formula  space group  case  method  remark  γ_surf [J/m²]
Pt2GaSi3(0001)  No. 160  -  r2SCAN  -  1.00
Rb2CuSbSe4  I-4  (301) surface  r2SCAN  may be polar  0.26